With r2SCAN+D3(BJ), we obtain for TiSn3SSe7 [Pm] a formation energy from the elements of -0.64 eV atom⁻¹.

Calculations on HfZrSn2S8 [P2/m] with HSE06+D3 yield a min. S–1NN distance of 2.533 angstrom and a distance from sulfur to the furthest atom in its first coordination sphere of 2.607 angstrom.

Calculations on TaRu4 [I4/m] with r2SCAN yield a mean atomic volume of 14.5 Å³ per atom.

Calculations on Kr [P63/mmc] with PET-MAD-S 1.6+D3(BJ) (machine-learned potential) yield an elastic tensor component C11 of 1.30 GPa, an elastic tensor component C12 of 3.61 GPa, an elastic tensor component C13 of 0.85 GPa, an elastic tensor component C33 of 3.99 GPa and an elastic tensor component C44 of 0.42 GPa.

Calculations on Hf4ZrTi3O4 [Cm] (-1.6% biaxial strain in the (010) plane) with TM yield a DOS within ~0.4 eV of EF of 0.331 states/eV per atom.

Calculations on UCdO4 [Cmmm] (+0.8% uniaxial strain along [001]) with HSE06 yield a calculated minimum direct energy gap of 3.898 eV.

Calculations on BaSrAl4S8 [C222] with TPSSh yield a calculated minimum direct energy gap of 4.821 eV.

With GAM, we obtain for H2GaCl5 [P1] an effective mass of electrons of 0.77 m_0.